compound & case & method & remark & result \\
\hline
reaction Mo(C6H6)2* + O* → Mo(C6H6)* + cyclo[CH(O)CHCHCHCHCH]* on Mo(111) & - & harmonic transition-state theory on RPBE//rev-vdW-DF2 & the path may rise further; only an estimate, as no saddle converged & log10(k$_{f}$/s⁻¹) at 200 °C, per site at unit coverages 4.7; log10(k$_{f}$/s⁻¹) at 300 °C, per site at unit coverages 6.0; log10(k$_{f}$/s⁻¹) at 400 °C, per site at unit coverages 7.0; log₁₀(k_−1/s⁻¹), reverse step, per site with θ = 1 for each reacting adsorbate, T = 300 °C -15.5 \\
reaction TaCp2(NH)* → TaCp2N* + H* on N-terminated ε-TaN(10-11) & - & harmonic transition-state theory on RPBE//rev-vdW-DF2 & - & base-10 logarithm of the forward reaction rate constant in s⁻¹ at 200 °C 0.3; base-10 logarithm of the forward reaction rate constant in s⁻¹ at 300 °C 2.6; base-10 logarithm of the forward reaction rate constant in s⁻¹ at 400 °C 4.2 \\
loss of the acetylacetonate ligand from Ir(acac)(CO)$_{2}$* to give Ir(CO)$_{2}$* + acac* on Ir(111) bearing 15.5 preadsorbed Zn per nm² & 1.61 nm² cell, acac: acetylacetonate & harmonic transition-state theory on rev-vdW-DF2 & this method missed its lab check on clean surfaces' barriers; DFT didn't follow the whole path; may be too fast, as any rise to the separated fragments isn't counted & base-10 logarithm of the forward reaction rate constant in s⁻¹ at 200 °C 5.6; base-10 logarithm of the forward reaction rate constant in s⁻¹ at 300 °C 6.8; base-10 logarithm of the forward reaction rate constant in s⁻¹ at 400 °C 7.7; log10 of the reactive sticking probability at 300 °C -3.8 \\
the reaction TiCpCl3* → TiCpCl2* + Cl* on Al-terminated γ-TiAl(110) precovered with 3.7 CH3CH(CH2)CH3 per nm² & 1.37 nm² cell & harmonic transition-state theory on optB88-vdW//rev-vdW-DF2 & the same calculation in rev-vdW-DF2 missed its lab check on clean surfaces' barriers; the surface itself rearranges; the barrier may be too high, as the path starts above the reactants' lowest state; the layer rearranges into a higher form than its reference, and a lower one may exist; may include a further rebuilding of the surface; may be too fast, as any rise to the separated fragments isn't counted & base-10 logarithm of the forward reaction rate constant in s⁻¹ at 200 °C 5.1; base-10 logarithm of the forward reaction rate constant in s⁻¹ at 300 °C 6.4; base-10 logarithm of the forward reaction rate constant in s⁻¹ at 400 °C 7.4 \\